Computed values

| Formula | Space group | System | Method | Remark | Result |
|---|---|---|---|---|---|
| MoGeSi | I4mm | - | GGA-PBEsol | - | bulk modulus B0 198 GPa |
| WPtNi2 | I-4m2 | - | r2SCAN+rVV10 | - | basal-plane resistivity scaling figure of merit (ρ0λ) 8.912 10⁻¹⁶ Ω m²; ρλ figure of merit for c-axis transport 29.11 10⁻¹⁶ Ω m² |
| Ca2InPN4 | Pmn21 | - | r2SCAN+D4 | - | atomic volume 14.2 Å³/atom |
| ZnCdSe2 | Cm | at 1 GPa | r²SCAN | without LO-TO splitting | highest phonon wavenumber at q = 0 (without LO–TO splitting) 218 cm⁻¹ |
| FeGe₂ | No. 136 | - | PBE0 | - | atomic volume 16.1 Å³/atom |
| VNi₂Si₂ | No. 139 | - | MACE-MPA-0 (machine-learned potential) | - | formation energy per atom -0.41 eV/atom |
| GaAl2PAs2 | I-4m2 | -1% uniaxial strain along [001] | DD-r2SCANH | - | calculated bandgap energy 2.19 eV |
| Mg₅Pd | No. 189 | - | HSE06 | - | formation energy per atom -0.27 eV/atom |
| LaRuCoB₂ | No. 119 | - | HSE06 | - | atomic volume 14.5 Å³/atom |
| Ta₃VN₂ | No. 156 | - | AM05 | - | atomic volume 12.5 Å³/atom |
| La₄Au₂Zn₃Ag₃ | No. 42 | - | SCAN+rVV10 | - | formation energy per atom -0.59 eV/atom |
| Rh₂PtInB | No. 123 | - | MACE-MPA-0 (machine-learned potential) | - | modulus of rigidity (Hill average) 52.65 GPa; VRH Young's modulus 144.8 GPa; elastic tensor component C11 322.8 GPa; elastic tensor component C12 143.9 GPa; elastic tensor component C13 117.8 GPa; elastic tensor component C33 334.4 GPa |
| Zr₂AgGa | No. 123 | - | PET-MAD-S 1.6 (machine-learned potential) | - | elastic tensor component C44 66.26 GPa; Poisson's ratio (Voigt–Reuss–Hill average) 0.354; longitudinal wave velocity of the polycrystalline aggregate 4.288 km/s; polycrystalline transverse sound velocity 2.036 km/s; θD from the mean sound velocity 254.9 K |
| Mg₂CuAlSe₄ | No. 121 | +1.5% isotropic strain within the (100) plane | r²SCAN | - | calculated bandgap energy 1.90 eV |
| Ca₂CdZnSe₄ | No. 160 | - | GGA-PBEsol | doubtful | mean high-frequency relative permittivity 5.755; zero-frequency electronic refractive index (directional average) 2.399 |
| KLi2P | R3m | - | HSE06 | - | formation energy per atom -0.59 eV/atom |